DFT results

[r2SCAN+rVV10] amorphous SiO2 with 4.1 OH per nm², etch step (*O)SiF3 + CF4(g) → *OCF3 + SiF4(g) (CF4 breaking the last Si-O back bond; once the site has reacted with 2 HF), at the Si that starts bonded to F at 1.56, F at 1.57, F at 1.57 and O at 1.60 Å, whose 1.60 Å bond breaks, 1.45 nm² cell (remark: one patch of a glass that a learned potential made; one site of one small amorphous model; the surface is metastable, as it has a lower form): zero-point correction to the activation barrier (from the adsorbed state) = -0.02 eV, zero-point correction to the transition-state energy (relative to the separated reactants) = 0.00 eV, zero-point correction to the adsorption energy before reaction = 0.02 eV, zero-point correction to the reaction energy (from the separated reactants to the separated products) = -0.02 eV
[r2SCAN+rVV10] H-covered Si(001)-2×1, strained by −1.5% in its plane, reaction Si2H6(g) + H* → SiH3* + SiH4(g) (exchange with a surface group; the molecule's Si atom gives one of its own H atoms to the leaving group, and takes the surface's) at a surface Si atom, 2.29 nm² cell: zero-point correction to the activation barrier (from the adsorbed state) = -0.05 eV, zero-point correction to the transition-state energy (relative to the separated reactants) = -0.01 eV, zero-point correction to the adsorption energy before reaction = 0.04 eV, zero-point correction to the reaction energy (from the separated reactants to the separated products) = -0.01 eV
[r2SCAN+rVV10] clean Si(001)-2×1, with its top layer of Ge, reaction PH3(g) → PH2* + H* (dissociative adsorption) at the two atoms of one dimer (bare Ge and bare Ge), 2.36 nm² cell: zero-point correction to the activation barrier (from the adsorbed state) = -0.10 eV, zero-point correction to the transition-state energy (relative to the separated reactants) = -0.02 eV, zero-point correction to the adsorption energy before reaction = 0.09 eV, zero-point correction to the reaction energy (from the separated reactants to the product) = 0.04 eV
[r2SCAN+rVV10] H/Ge(001)-(2×1), H-covered everywhere but the reaction site, reaction BH3(g) → BH2* + H* (dissociative adsorption) at the two atoms of one dimer (bare Ge and bare Ge), lateral cell area of 2.56 nm²: zero-point correction to the activation barrier (from the adsorbed state) = -0.05 eV, zero-point correction to the transition-state energy (relative to the separated reactants) = 0.04 eV, zero-point correction to the adsorption energy before reaction = 0.08 eV